Q: What does r²SCAN give for ZrHgGa intermetallic (Cmmm, no. 65)?
A: The total magnetic moment per atom is 0.00 Bohr magnetons per atom.

Q: What does r2SCAN+rVV10 give for PdBrCl (R-3, no. 148)?
A: The enthalpy of formation is -0.55 eV/atom.

Q: What does r2SCAN+rVV10 give for Ba2Bi (I4/mmm)?
A: The crystal density is 6.04 g/cm³, the decomposition energy (negative if stable) is 20 meV per atom, the cohesive energy per atom is 3.34 eV/atom and the N(E_F) is 0.41 per eV per atom.

Task: estimate the PBE linear response, Monte Carlo result for L21 Fe2VSi (transition: Néel).
Answer: T_N (linear response) 149 K
Experimentally, it has a Néel temperature of 34 K (L2_1 Heusler, lower of two antiferromagnetic transitions (T_N2), sample dependent).